Calculated properties

RuO2(110) surface (C2/m), film thickness 9.0 Å by MACE-MPA-0 (machine-learned potential) => E_surf 1.4 J m⁻²
Cs2MoO2S2(001) surface (C2/c), film thickness 4.4 Å by HSE => E_surf 0.1 J m⁻²